DFT results

- hydroxylated monoclinic ZrO2(-111), with 4.5 bridging OH per nm², surface Zr atom (bonded to 6 O, and to O of the adsorbate; 1.2 Å below the adsorbate-free surface's top heavy atom) beside intact adsorbed benzaldehyde, coverage 0.75 per nm²: HSE06 ΔSCF on r²SCAN+rVV10 geometries (remark: its lab check passed, but had no case like this; its calibration, in a metal, may not carry over; a bond of the surface opens; less sure for a transition metal in a compound) Zr 3d5/2 binding energy (referenced to the vacuum level of the adsorbate-free surface, calibrated to one measured line) 186.32 eV